Simulation summary

At the DFT-r2SCAN level, TaVPt6 (P4/mmm) (remark: doubtful) shows a DOS near E_F (about ±0.4 eV) of 0.521 states/eV per atom and a near-E_F spin polarization of 61.07 %.

At the BEEF-vdW level, the neutral point defect V(Ge) in La2Rh3Ge (P63/mmc) (36-atom cell) shows a DOS near E_F (about ±0.4 eV) of 0.645 states/eV per atom.

At the DFT (LDA) level, YMnAlS4 (Imma) (remark: not the ground state) shows a DOS near E_F (about ±0.4 eV) of 0.207 states/eV per atom, a near-E_F spin polarization of 47.17 % and a max. atomic spin moment m_s of 4.287 Bohr magnetons.

At the r2SCAN+SOC level, Nb6RhAu (Pm-3) shows a DOS near E_F (about ±0.4 eV) of 0.962 states/eV per atom.

At the rev-vdW-DF2 level, YNiGa (Pnma) shows a DOS near E_F (about ±0.4 eV) of 0.708 states/eV per atom.

At the DFT-HSE06 level, a neutral Si-on-C antisite (next to 1 C) in GeSi8C3 (Pmm2) (24-atom cell) shows a DOS near E_F (about ±0.4 eV) of 0.044 states/eV per atom.

At the DFT-PBEsol level, the neutral point defect V(Mg) in Mg2ScZn9 (C2/m) (36-atom cell) shows a DOS near E_F (about ±0.4 eV) of 0.362 states/eV per atom.

According to DFT-PBEsol, the neutral point defect V(Ge) in Zr4Co7Ge6 (Im-3m) (34-atom cell) has a DOS near E_F (about ±0.4 eV) of 0.639 states/eV per atom.

At the DFT-r2SCAN level, the point defect Se(Te) in MoCu3Te4 (P-43m) (1 in 16) shows a DOS near E_F (about ±0.4 eV) of 0.699 states/eV per atom.

At the DFT-PBEsol level, the point defect Nb(Zr) in ZrZn3 (P63/mmc) (1 in 6) shows a DOS near E_F (about ±0.4 eV) of 0.395 states/eV per atom.

According to r2SCAN+D3(BJ), the point defect Si(C) in Ti3C2As (P63/mmc) (1 in 16) has a DOS near E_F (about ±0.4 eV) of 0.412 states/eV per atom.

According to DFT-r2SCAN, the point defect B(C) (site 2 of 2) in Ti4AgC3 (P63/mmc) (5.56% B) has a DOS near E_F (about ±0.4 eV) of 0.442 states/eV per atom.

According to rVV10, the neutral point defect Sn(Pt) (next to 6 Se) in SnPt2S2Se4 (Cm) (36-atom cell) (remark: doubtful: the average over energy may be far from the value at the Fermi level itself, and can even change the other way) has a DOS near E_F (about ±0.4 eV) of 0.151 states/eV per atom.

According to r2SCAN-L, TaV5W6 (Immm) has a DOS near E_F (about ±0.4 eV) of 0.885 states/eV per atom.

At the optPBE-vdW level, the point defect Al(Zn) in ScHf2Rh4Zn (R-3m) (1 in 4) shows a DOS near E_F (about ±0.4 eV) of 0.614 states/eV per atom.

According to DFT-HSE06, a neutral Au-on-In antisite (11-fold site) in BaAu4In6 (P-6m2) (33-atom cell) has a DOS near E_F (about ±0.4 eV) of 0.329 states/eV per atom.